DFT results

free-standing (100) slab of polar orthorhombic (Pca21) Hf0.5Zr0.5O2 with 6 cation layers, polar axis: c, ordering: alternate Hf/Zr planes, surface substitution: O → NH, count on each face: 2 per 26 Å² cell | r²SCAN+rVV10 (remark: not checked against measurements; the bare film is only metastable) | reaction energy relative to the bare film per O replaced by NH, with NH3 consumed and H2O released (negative if favorable) 1.084 eV
free-standing (001) slab of tetragonal (P42/nmc) ZrO2 with 6 cation layers, 1 O removed from each face of the 26 Å² slab cell with 2 F added for each one, indexed using cell edges of 3.6, 3.6 and 5.2 Å | LDA on r²SCAN+rVV10 geometries (remark: not checked against measurements; the film left that phase as it relaxed, and what it became depends on the search; the bare film is only metastable) | E_sub per substitution of 2 F for one O on the pristine slab, using HF and producing H2O (negative when energetically favoured) -2.990 eV
free-standing (010) slab of polar orthorhombic (Pca21) HfO2 with 6 cation layers, c as the polar axis, uptake of 2 HCl per surface in a 26 Å² cell | r²SCAN on r²SCAN+rVV10 geometries (remark: not checked against measurements; the bare film is only metastable) | [E(slab + n HCl) − E(bare slab) − n E(HCl)]/n -1.885 eV